formula	symmetry	system	theory	remark	result
GeTe	F-43m	-	r²SCAN	-	density of electronic states g(E) within roughly 0.4 eV on either side of the Fermi level 0.222 states/eV per atom
Hg2MgSe3	Immm	-	r²SCAN	-	density of electronic states g(E) within roughly 0.2 eV on either side of the Fermi level 0.286 states/eV per atom
MgGeN2	P3m1	uniaxially strained by +1.6% along [0001]	HSE06	doubtful: it includes the strain energy of another functional's geometry	strain energy 6.277 meV per atom
GeSi5N8	Pm	+2.4% biaxial strain parallel to (010), zero out-of-plane strain	GFN1-xTB (tight binding)	-	directionally averaged hole effective mass (harmonic mean) 1.944 mₑ; strain energy 17.52 meV per atom; mean in-plane normal stress in the tension-positive convention 9.609 GPa
CdSnSbBi	Pmm2	-	rev-vdW-DF2	-	maximum distance from Sn to its first-shell neighbors 3.635 Å
SnCdAu2S4	I-42m	-	r²SCAN	-	average volume per atom 24.1 Å^3/atom
orthorhombic ScGdO3	-	uniaxially strained by +3% along [100]	MS2	-	calculated band gap Eg 3.86 eV
GeSi3O8	P2/m	+2% biaxial strain parallel to (001), zero out-of-plane strain	rigid-ion Morse (force field)	-	strain energy 15.28 meV per atom; mean in-plane normal stress in the tension-positive convention 13.65 GPa